crystal  method  result
Σ5(310) grain boundary in Mo with S at interstitial site 1 (2-fold supercell)  LDA (CP2K, unrelaxed, minimal basis)  specific resistance 0.5838 fΩ m²
As dopant occupying Si site 7 in the film of an a-Ti0.33(Si,Ge)0.67-on-Si0.5Ge0.5 contact (coordination 4 Ti + 2 Ge + 2 Si, sample 4)  HSE06 + spin-orbit coupling  segregation energy E_seg from the bulk -1.07 eV; electron barrier height shift -0.0117 eV
S substituting for Si in plane 4 (site 6, 4 Si neighbors) at the a-Ti0.50Si0.50/Si interface, wide sample 8  a tunnelling model on r²SCAN (our DFT code, on VASP's structure)  decimal logarithm of the specific contact resistivity in ohm cm² -9.40
H3Ge–OSiH3 bond insertion by SiFCl  OrbMol (a learned potential, on PBE0 structures)  E(separated reactants) − E(complex) 51.16 kJ mol⁻¹; insertion barrier height -14.14 kJ mol⁻¹; net energy change from reactants to products -226.48 kJ mol⁻¹
Si-site As at the junction of amorphous Ti0.50Si0.50 with Si (sample no. 14, layer 1, site no. 3, local environment: 4 Ti, 2 Si)  PET-MAD (a learned potential, unrelaxed)  segregation energy E_seg from the bulk -0.408 eV
coincidence site lattice grain boundary in molybdenum (Σ = 17, (334) boundary plane)  r²SCAN (CP2K, on a learned potential's structure)  specific resistance 0.6607 fΩ m²
Ga for Si in plane 1 (site 3, with 2 Ti and 4 Si as neighbours) at a contact of amorphous Ti0.33Si0.67 on Si, sample 2  HSE06 + spin-orbit coupling  segregation energy E_seg from the bulk -1.37 eV; electron barrier height shift 0.0609 eV
S at film void site 3 (neighbors Ti ×1, Ge ×3, Si ×2) in a-Ti0.50(Si,Ge)0.50/Si0.5Ge0.5 contact stack sample #4  PET-MAD (a learned potential, unrelaxed)  segregation energy E_seg from the bulk 1.75 eV
O_ads on Rh(111) (O2 dose 5 L, dosing temperature 300 K)  kinetic Monte Carlo on BEEF-vdW (VASP)  oxygen coverage 0.34 ML
Σ3(112) grain boundary in Mo with C in hole 1 and its tight atom taken out  PET-MAD (a learned potential)  energy of segregation per defect -1.99 eV; excess volume 0.453 Å
C migration along the CH2–Si⁴⁺–CH2 path (each CH2 replacing O) at the Si(110)/SiO2 interface under -1.5% strain (model D, around site 31, Si–O–Si angles of 158° and 132°)  PET-MAD (a learned potential)  reaction energy ΔE for the diffusion step -3.70 eV; migration barrier E_m 1.19 eV
B hopping along Si²⁺-N(for O)-Si⁴⁺ at a Si(001)/SiO2 interface, model A (across 21: Si-O-Si 148°) at +7.8% strain  PET-MAD (a learned potential)  reaction energy ΔE for the diffusion step 0.434 eV; migration barrier E_m 2.34 eV
a Σ5(210) grain boundary in Ir with P in hole 1 and H in hole 2, in a 2-fold cell  r²SCAN (CP2K, on a learned potential's structure)  specific resistance 0.731 fΩ m²
Se-for-Si substitution at plane 1, site 1 (4-fold coordinated by Si) in a-Ti0.50Si0.50-on-Si contact sample 18  PET-MAD (a learned potential, unrelaxed)  segregation energy E_seg from the bulk -0.372 eV
gallium replacing silicon at site 1 (surrounded by 3 Ge and 1 Si) in atomic layer 2 of sample 4 of an amorphous Ti0.50(Si,Ge)0.50 contact on Si0.5Ge0.5  r²SCAN (VASP, relaxed)  segregation energy E_seg from the bulk -0.505 eV; electron barrier height shift 0.189 eV; ΔV (doped − undoped) 1.25 Å³
(10-11) grain boundary in ruthenium with oxygen occupying interstice 2 and replacing the host atom at the compressed site  PET-MAD (a learned potential)  energy of segregation per defect -1.48 eV; grain boundary energy (GBE) -3.19 J/m²; excess volume 1.07 Å